DFT results

When an O atom (bonded to 2 Ga and 1 Zn at 1.83 to 1.97 Å) (the lower in coupling of 2 such) in amorphous Ga-Zn mixed oxide with a molar Ga-to-Zn ratio of 2:1 (quenched, defect-free, sample ID 4) is calculated with HSE06 on r2SCAN geometries (remark: such values missed their lab check; a learned potential made the glass), the ¹⁷O quadrupolar coupling constant C_Q is 4.85 MHz.
When Pb-doped β-Ga2O3 (C2/m, 4.17% of Ga sites substituted, 1.6×10²¹ cm⁻³) (periodic neutral impurity centers of C_1h symmetry, 6 O in the first coordination shell, pristine r2SCAN lattice vectors, non-SOC calculation) is calculated with LAK on r2SCAN geometries (remark: not checked against measurements; another form is close in energy, and other methods may prefer it), the ΔE_V on doping (host-core aligned) is -0.012 eV, the VBM spectral weight is 91 %, the Pb-projected weight of the valence-band edge is 0.4 % and the minority-spin VBM minus majority-spin VBM is 0.037 eV.
We ran harmonic transition-state theory on optB88-vdW//rev-vdW-DF2 on Co(CH3C(O)CC(CH3)O)(acac)* dissociation into Co(acac)* and CH3C(O)CC(CH3)O* on Co/Si-terminated CoSi2(110) (acac: acetylacetonate) (remark: the same calculation in rev-vdW-DF2 missed its lab check on barriers; the barrier may be too low, as DFT didn't follow the whole path; the barrier may be far too high, as the path may not begin at the reactant's lowest pose) and found that its log10 k_fwd (s⁻¹) at 200 °C is 6.7, its log10 k_fwd (s⁻¹) at 300 °C is 7.7 and its log10 k_fwd (s⁻¹) at 400 °C is 8.3.
We ran RPBE//rev-vdW-DF2 on CH3C(C)CH2 on Al/Ru-terminated RuAl(110) (remark: the same calculation in rev-vdW-DF2 missed its lab check) and found that its formation energy referenced to gas-phase CH4 and H2 is 4.32 eV.